DFT results

Within PBE0-D3(BJ)//ωB97X-D3(BJ), gaseous SnMe3(OH) (name: hydroxotrimethyltin) (remark: not checked against measurements; the ion is at best metastable) is found to have an adiabatic electron affinity of -0.35 eV and an anion vertical detachment energy of 1.05 eV.